Simulation summary

r2SCAN+rVV10 predicts that a C atom (bonded to 4 C) of intact adsorbed dicobalt hexacarbonyl tert-butylacetylene on bare C54-TiSi2(001) (coverage 0.64 per nm²) (remark: the thin slab distorts; the surface is metastable, as it has a lower form; partly dissociated, with a bond stretched by over 18%) has a shortest C–C bond length of 1.51 Å, a largest bond length d(C–C) of 1.54 Å and a height above the topmost non-hydrogen atom of the adsorbate-free surface of 4.6 Å. r2SCAN+rVV10 gives a C atom (bonded to 3 C and Ru; one of 2 alike) of intact adsorbed (2,4-dimethylpentadienyl)(ethylcyclopentadienyl)ruthenium on bare Mo(110) (coverage 0.89 per nm²) (remark: partly dissociated, with a bond stretched by over 18%) a shortest C–C bond length of 1.42 Å, a largest bond length d(C–C) of 1.50 Å, a carbon–ruthenium bond length of 2.33 Å and a height above the topmost non-hydrogen atom of the adsorbate-free surface of 3.4 Å.